Formula; Symmetry; Case; Functional; Remark; Result
CaCuMgS₃; P-6; uniaxially strained by +1% along [0001]; DFT-PBE; -; "density of states within about 0.2 eV of the Fermi level 0.500 states/eV per atom; energy relative to the unstrained cell 0.683 meV/atom; uniaxial stress, positive in tension 1.214 GPa"
Au; Im-3m; -; DFT-PBEsol; doubtful; density of states within about 0.2 eV of the Fermi level 0.281 states/eV per atom
ZrTaNb2N4; P-6m2; -3% uniaxial strain along [0001]; r²SCAN+rVV10; -; density of states within about 0.2 eV of the Fermi level 0.248 states/eV per atom
LaP₂Pd₂; I4/mmm; -; DFT (LDA); -; density of states within about 0.2 eV of the Fermi level 0.315 states/eV per atom